{"compound": "InN", "space_group": "Pbca", "system": "temperature: 1600", "method": "PET-MAD, by classical dynamics at 300 K", "linear thermal expansion at 300 K in dynamics under a universal potential [10⁻⁶/K]": 5.9}